Calculated properties

transition-state theory on ωB97M-V//r2SCAN+rVV10 predicts that the reaction Ru(PhEt)(Et-chd) → Ru(PhEt)* + Et-chd (Ru(PhEt)(Et-chd) = (1-ethyl-1,4-cyclohexadiene)(ethylbenzene)ruthenium) on unpassivated a-HfO₂ slab without adsorbates (1.19 nm² cell, gas at 10 Pa) (remark: not checked against measurements; one patch of a glass that a learned potential made) has an Arrhenius desorption energy E_des of the gaseous product, T = 250 °C of 0.93 eV and a log10 k in s⁻¹ for the product desorption step at 250 °C of 7.9.
transition-state theory on r2SCAN+rVV10 gives the reaction RuCpEt(CO)2 → Ru(C5H5)Et(CO)* + CO (RuCpEt(CO)2 = dicarbonyl(cyclopentadienyl)(ethyl)ruthenium) at a full inhibitor layer of acetic acid (bound by AcOH + OH* → C2H3O2* + H2O; 3.4 per nm²) on a-SiO₂ with an OH site density of 4.1 sites/nm² (1.45 nm² cell, gas at 10 Pa) (remark: not checked against measurements; one patch of a glass that a learned potential made; the separated products may be too high; the slab has a lower form; with estimated vibrations) an Arrhenius desorption energy E_des of the gaseous product, T = 250 °C of 0.23 eV, a log10 of the pre-exponential of the product desorption step in s⁻¹ at 250 °C of 14.3 and a log10 k in s⁻¹ for the product desorption step at 250 °C of 12.1.